Computed values

compound; space group; system; theory; result
TiSnTaSe6; P3m1; +1% biaxial strain in the (10-10) plane; r2SCAN+D3(BJ); "cell length c 18.69 angstrom; crystallographic density D_x 6.370 g cm⁻³; average nearest-neighbor distance 2.612 angstrom; shortest Ta nearest-neighbour distance 2.616 angstrom; longest Ta–X distance (X = first-shell neighbor) 2.625 angstrom; strain along the (10-10) plane normal -0.335 %"
indium aluminum antimonide In2AlSb3; No. 8; -; HSE06 hybrid DFT; computed E_g 0.80 eV
gallium aluminum phosphide Ga4AlP5; No. 82; -; DFT-LDA; directionally averaged hole effective mass (harmonic mean) 0.236 m_e
strontium palladium chloride SrPdCl6; No. 148; -; GW (G0W0@HSE06); computed E_g 3.84 eV